compound; symmetry; case; functional; N(E) within ~0.4 eV of EF [states/eV per atom]
Ru3CuAl4; P4/mmm; neutral Ru vacancy (site 3 of 3), 32-atom cell; r2SCAN+D3(BJ)-ATM; 0.338